First-principles data

According to ωB97M-V/SMD//B3LYP-D4, the reaction in which aqueous H2O2 retains its O–O bond while splitting the Zr–N bond of a ZrF3-NHZr(OH)3 cluster mimicking an oxidized zirconium nitride surface (3 extra explicit H2O, [etchant] = 1 M, incoming ligand coordinates to the metal first) (remark: this method missed its lab check; includes the metal's uptake of water; the metal may hold too few waters; forms with a further bridge, which can be much lower, were left out) has an E_el(reactant complex) − E_el(separated reactants) of -241.5 kJ mol⁻¹, a ΔE_elec of TS1 (Zr-O formation) vs. separated reactants of -214.5 kJ mol⁻¹, an electronic energy ΔE of intermediate 1 (bond unbroken, new ligand other than H₂O on the metal centre) with respect to the free reactants of -225.0 kJ mol⁻¹, a second-step (H transfer) transition-state electronic energy relative to the reactants at infinite separation of -228.9 kJ mol⁻¹, an E_el(INT2) − E_el(separated reactants) with the bond intact and a new non-H2O ligand on the metal of -254.0 kJ mol⁻¹ and an electronic energy of the third transition state relative to the separated reactants (Zr-O forms and Zr-N breaks) of -190.6 kJ/mol.